V3Ni (Pm-3n), substitutional titanium impurity at the nickel site, 1 in 8; DFT-r2SCAN; cell parameter a 4.667 angstrom; ⟨d_NN⟩ (dopant site, 12-fold coordination) 2.647 angstrom; ΔV_atom/V_atom 1.709 %
cubic antiperovskite Ca3GeO, substitutional carbon impurity at the oxygen site, 1 in 8; DFT-r2SCAN; cell parameter a 4.733 angstrom; ⟨d_NN⟩ (dopant site, 6-fold coordination) 2.365 angstrom; ΔV_atom/V_atom 1.801 %
monoclinic wolframite scandium niobate; DFT-r2SCAN; cell parameter a 4.821 angstrom; lattice parameter b 5.688 angstrom; lattice constant c 5.093 angstrom
MgCd4Zn3S8 (Cm), substitutional copper impurity at the cadmium site (site 3 of 4), 25% Cu; DFT-r2SCAN; cell parameter a 26.85 angstrom; lattice parameter b 3.917 angstrom; lattice constant c 6.814 angstrom; ⟨d_NN⟩ (dopant site, 4-fold coordination) 2.302 angstrom; ΔV_atom/V_atom -4.717 %
CuO2Br (R-3m); DFT-PBEsol; cell parameter a 3.148 angstrom; lattice constant c 17.52 angstrom; calculated density 5.810 g/cc; mean nearest-neighbour distance 1.995 angstrom; smallest interatomic separation 1.977 angstrom
YCuAl (P31m), substitutional lead impurity at the aluminum site, 1 in 9; DFT-r2SCAN; cell parameter a 7.096 angstrom; lattice constant c 3.996 angstrom; ⟨d_NN⟩ (dopant site, 12-fold coordination) 3.056 angstrom; ΔV_atom/V_atom 1.612 %
cesium chromium triiodide (Pbcn), substitutional chlorine impurity at the iodine site (site 1 of 2), 1 in 24; DFT-PBEsol; cell parameter a 7.941 angstrom; lattice parameter b 13.81 angstrom; lattice constant c 6.665 angstrom; ⟨d_NN⟩ (dopant site, 2-fold coordination) 2.431 angstrom; ΔV_atom/V_atom -0.676 %
barium monoxide (P4_2/mnm), substitutional lanthanum impurity at the barium site, 1 in 16; DFT-r2SCAN; cell parameter a 7.076 angstrom; lattice constant c 4.322 angstrom; ⟨d_NN⟩ (dopant site, 4-fold coordination) 2.308 angstrom; ΔV_atom/V_atom -0.090 %